r²SCAN+rVV10 gives a surface O atom (bonded to Cu, and to C and Ga of the adsorbate; 1.1 Å above the adsorbate-free surface's top heavy atom) beside reacted GaMe3 (split into C2H6Ga (on O) and CH3O (with O from the slab, with no bond to the surface)) on pristine Cu2O (111) facet (surface coverage 0.81 nm⁻²) (remark: another termination may be more stable; the surface is metastable, as it has a lower form; includes a rearrangement of the slab; other products may be lower) a bond length O-Cu of 1.84 Å, a bond length O-C (to the adsorbate) of 1.43 Å and a bond length O-Ga (to the adsorbate) of 1.98 Å.